Within HSE06, with r²SCAN's spin-orbit correction, zircon-type hafnium(IV) silicate is found to have a theoretical band gap in the photodiode of 7.23 eV.
tribarium silicate (No. 140) was studied in HSE06, with r²SCAN's spin-orbit correction, where its theoretical band gap in the photodiode equals 4.99 eV.
Within HSE06, with r²SCAN's spin-orbit correction, CdIn2S4 (Fd-3m) is found to have a theoretical band gap in the photodiode of 2.29 eV.
Ba2Pd(AsO4)2 (C2/m) (wavelength: 193, thickness: 2000, diameter: 50, bias: 3, gap: HSE06, bands: semilocal) was studied in HSE06, with r²SCAN's spin-orbit correction, where its theoretical band gap in the photodiode equals 3.65 eV.
Within G0W0 from r²SCAN, with r²SCAN's spin-orbit correction, BaZn2B2O6 (No. 19) (wavelength: 213, thickness: 1000, diameter: 30, bias: 2, gap: G0W0, bands: semilocal) is found to have a theoretical band gap in the photodiode of 6.22 eV.
LuAl3C3 (lutetium aluminum carbide) (No. 194) (wavelength: 670, thickness: 2500, diameter: 30, bias: 5, gap: HSE06, bands: semilocal, permittivity: 25) was studied in HSE06, with r²SCAN's spin-orbit correction (remark: with an input set by hand), where its theoretical band gap in the photodiode equals 0.69 eV.
Within HSE06, with r²SCAN's spin-orbit correction, Ge3WO6 (No. 15) is found to have a theoretical band gap in the photodiode of 3.39 eV.
Ba2SrUO6 (P21/c) was studied in HSE06, with r²SCAN's spin-orbit correction, where its theoretical band gap in the photodiode equals 3.83 eV.
KLiS (potassium lithium sulfide) (No. 129) was studied in HSE06, without spin-orbit coupling, where its theoretical band gap in the photodiode equals 4.26 eV.
Within HSE06, with r²SCAN's spin-orbit correction, ordered Ga0.75Al0.25N (No. 6) is found to have a theoretical band gap in the photodiode of 3.72 eV.
Within HSE06, with r²SCAN's spin-orbit correction, ScTeBr (No. 59) (wavelength: 193, thickness: 2000, diameter: 50, bias: 3, gap: HSE06, bands: hse06) is found to have a theoretical band gap in the photodiode of 1.27 eV.
Within HSE06, with r²SCAN's spin-orbit correction, trigonal zirconium(IV) molybdate (No. 163) is found to have a theoretical band gap in the photodiode of 4.46 eV.
RhSnS (rhodium tin sulfide) (No. 14) was studied in HSE06, with r²SCAN's spin-orbit correction, where its theoretical band gap in the photodiode equals 0.56 eV.
Within HSE06, with r²SCAN's spin-orbit correction, Cd4TeS3 (I-42m) (wavelength: 608, thickness: 2500, diameter: 30, bias: 5, gap: HSE06, bands: semilocal) is found to have a theoretical band gap in the photodiode of 1.72 eV.
Within HSE06, with r²SCAN's spin-orbit correction, spinel mercury thioindate (wavelength: 355, thickness: 2000, diameter: 50, bias: 3, gap: HSE06, bands: hse06) is found to have a theoretical band gap in the photodiode of 1.42 eV.
BiMgO3 (bismuth magnesium oxide) (No. 146) (wavelength: 430, thickness: 2000, diameter: 80, bias: 5, gap: HSE06, bands: semilocal) was studied in HSE06, with r²SCAN's spin-orbit correction, where its theoretical band gap in the photodiode equals 1.98 eV.